Computed values

At the PBE+D4 level, the Heusler LaCu2In (110) surface (7.2 Å film) shows an electron work function of 3.14 eV.
At the DFT (r2SCAN) level, a sheet of HfSn3Te8 shows an electron work function of 5.48 eV.
According to DFT (PBEsol), a (0001) film of Ru2Ir (about 13 Å thick ({111} on the underlying cubic axes), with Co for the outermost Ru) has an electron work function of 4.92 eV.
According to DFT (PBEsol), the (001) surface plane of aurostibite (AuSb2) (6.7 Å film) has an electron work function of 4.57 eV.
At the DFT (r2SCAN) level, the CaGe (001) surface (Cmcm) (15.7 Å film) shows an electron work function of 3.25 eV.
At the DFT (PBE) level, the TiAl2 (001) surface (I41/amd) (12.1 Å film) shows an electron work function of 4.00 eV.
According to DFT (PBE), the NbMo5 (010) surface (Cmmm) (6.7 Å film) has an electron work function of 4.41 eV.
According to DFT (PBEsol), the ZrTaSi4 (110) surface (F222) (4.3 Å film) has an electron work function of 3.92 eV.
According to optB88-vdW, the ε-HfH2 (100) surface (I4/mmm) (5.2 Å film) has an electron work function of 2.84 eV.
According to WC, the (010) surface of Fe2SbAsS2 (P-1) (16.1 Å film) (remark: doubtful) has an electron work function of 4.48 eV.
At the DFT (PBE) level, the (100) surface of NiAl5 (Cmmm) (5.9 Å film) shows an electron work function of 4.48 eV.
At the r2SCAN+rVV10 level, the rutile IrO2 (100) surface (4.5 Å film) shows an electron work function of 6.06 eV.
According to DFT (PBEsol), the (001) surface of Pt2Mo-type VNi2 (Immm) (11.4 Å film) has an electron work function of 4.94 eV.
At the PBE+D3(BJ) level, a sheet of Zr3TaTe8 (P2/m) (1 layer) shows an electron work function of 4.66 eV.
At the DFT (PBE) level, the SrNi2As2 (100) surface (I4/mmm) (4.2 Å film) shows an electron work function of 4.58 eV.
According to revPBE+D3(BJ), the BaSnGe2 (001) surface (Cmcm) (7.8 Å film) (remark: doubtful) has an electron work function of 3.82 eV.